{"formula": "Na4La3CeSe8", "sg": "R-3m", "xc": "r2SCAN+rVV10", "spacing between the uppermost valence band and the next one of like spin [eV]": 1.47, "magnitude of the VBM offset between spin channels [eV]": 1.46}
{"formula": "NaOsCl6", "sg": "R-3", "xc": "r2SCAN+rVV10", "spacing between the uppermost valence band and the next one of like spin [eV]": 0.05}
{"formula": "monoclinic Mo3AlSr6O14", "sg": "C2", "xc": "r2SCAN+U", "spacing between the uppermost valence band and the next one of like spin [eV]": 0.00}
{"formula": "cubic EuLiCs2Br6", "sg": "Fm-3m", "xc": "r2SCAN+rVV10", "spacing between the uppermost valence band and the next one of like spin [eV]": 0.00}
{"formula": "monoclinic Gd2GeO5", "sg": "P2_1/c", "xc": "DFT-r2SCAN", "spacing between the uppermost valence band and the next one of like spin [eV]": 0.01}
{"formula": "triclinic (NH4)2Co[B6O7(OH)6]2·4H2O", "sg": "P-1", "xc": "r2SCAN+U+rVV10", "spacing between the uppermost valence band and the next one of like spin [eV]": 0.13, "magnitude of the VBM offset between spin channels [eV]": 0.26}
{"formula": "Rb2MnTiS4", "sg": "Fddd", "xc": "r2SCAN+rVV10", "spacing between the uppermost valence band and the next one of like spin [eV]": 0.17}
{"formula": "orthorhombic EuNH11B2", "sg": "Pnma", "xc": "DFT-r2SCAN", "spacing between the uppermost valence band and the next one of like spin [eV]": 0.00}
{"formula": "monoclinic MoCoSr2O6", "sg": "P2_1/c", "xc": "r2SCAN+U", "spacing between the uppermost valence band and the next one of like spin [eV]": 0.00}
{"formula": "triclinic OsCsHCl6", "sg": "P-1", "xc": "r2SCAN+rVV10", "spacing between the uppermost valence band and the next one of like spin [eV]": 0.42}
{"formula": "hexagonal cesium manganese bromide", "sg": "P6_3/mmc", "xc": "r2SCAN+U+rVV10", "spacing between the uppermost valence band and the next one of like spin [eV]": 0.00}
{"formula": "Zn3Fe2(SeO3)6", "sg": "P21/c", "xc": "r2SCAN+U", "spacing between the uppermost valence band and the next one of like spin [eV]": 0.01}